DFT-PBEsol gives NiAg (No. 187) a mean magnitude of the group velocity on the Fermi surface of 3.040 10⁵ m/s and a maximum spin magnetic moment on a single atom of 0.286 Bohr magnetons. DFT (LDA) gives rutile hafnium oxide an elastic tensor component C33 of 513.4 GPa, an elastic tensor component C44 of 110.3 GPa and a VRH Poisson's ratio of 0.306. In experiments on HfO2 (phase not stated), the Poisson's ratio is 0.2. DFT (LDA) gives Zn₃Ge₂ (No. 127) (16 GPa) a density of states N(E) averaged over approximately EF ± 0.2 eV of 0.322 states/eV per atom. DFT-PBEsol gives Cu₂NF (No. 115) a density of states N(E) averaged over approximately EF ± 0.2 eV of 0.319 states/eV per atom and a mean magnitude of the group velocity on the Fermi surface of 3.583 10⁵ m/s. DFT-PBE gives Li3CaMnAs3 (R-3) a volume of 20.1 Å³/atom. DFT-PBEsol gives sylvanite AuAgTe₄ (+0.75% [010] uniaxial strain) a min. optical phonon freq. at Γ (imag. as negative) of 47.21 cm⁻¹. DFT-PBE gives Ti₃Ta₃Al₂C₄ (No. 156) a density of states N(E) averaged over approximately EF ± 0.4 eV of 0.362 states/eV per atom. rSCAN gives BaPO₃ (No. 14) (remark: doubtful) a me* of 2.82 m₀. DFT-PBEsol gives HfZr2NbO8 (Pmm2) (+1.5% uniaxial strain along [100]) a distance from hafnium to the furthest atom in its first coordination sphere of 2.074 Å and an average transverse strain of -0.473 %. PET-OMAD-S (machine-learned potential) gives GaAlN₂ (No. 160) a bulk modulus B of 188 GPa. DFT-PBEsol gives a two-dimensional crystal of Nb₂W₂MoS₁₀ a heat of formation of -1.00 eV atom⁻¹. PBE0@PBE predicts that zinc-blende GaAs (F-43m) has a calculated Eg^dir of 1.419 eV. In the lab, GaAs (F-43m) shows a band gap of 1.42 eV (sphalerite, 298 K).